Task: estimate the r²SCAN result for Li2HfZrPt2Ga2 (No. 115).
Answer: formation energy -0.91 eV/atom

Task: estimate the r²SCAN result for intermetallic V2WMo2 (No. 12).
Answer: formation energy -0.12 eV/atom

Task: estimate the r²SCAN result for PbCeN (lead cerium nitride) (No. 129).
Answer: formation energy -1.17 eV/atom

Task: estimate the r2SCAN+rVV10 result for Cs2AuNbS4 (cesium gold niobium sulfide) (No. 70).
Answer: formation energy -1.18 eV/atom

Task: estimate the r²SCAN result for NaPdF6 (sodium palladium fluoride) (No. 148).
Answer: formation energy -1.71 eV/atom

Q: What does r²SCAN give for Li2HfAsP (No. 156)?
A: The formation energy is -1.03 eV/atom.

Task: estimate the r2SCAN+rVV10 result for Na2AgPuBr8 (sodium silver plutonium bromide) (No. 10).
Answer: formation energy -1.28 eV/atom

Task: estimate the r²SCAN result for Mn6Ga2N (P4/mmm).
Answer: formation energy -0.29 eV/atom